Crystal & Space group & Case & Theory & Lowest E_f (antisite pair) [eV] \\
\hline
AgBHg2Se4 & Pmn2_1 & elements: metals & r2SCAN+rVV10 & 0.13 \\
HfSbTe & Immm & - & r2SCAN+rVV10 & 0.74 \\
Sc8RuCu2 & C2/m & - & DFT (r2SCAN) & 0.93 \\
YZn3 & Pnma & - & DFT (r2SCAN) & 2.02 \\
Ba2O6TeZn & Fm-3m & - & DFT (r2SCAN) & 4.26 \\
RhSi2Sr & Cmcm & elements: metals & DFT (r2SCAN) & 0.53 \\
Fe2NiPt4Cu & P4mm & - & DFT (r2SCAN) & -0.54 \\
Fe4Mg3O24V6 & P-1 & elements: metals & DFT (r2SCAN) & -0.01 \\
Ge2MgPr2 & P4/mbm & - & DFT (r2SCAN) & 2.29 \\
Cu2MnSiTe4 & I-42m & - & r2SCAN+rVV10 & 0.22 \\
Fe5Ga6Rh & Cmmm & - & DFT (r2SCAN) & -0.09 \\
InMg3N & Pm-3m & - & DFT (r2SCAN) & 2.19 \\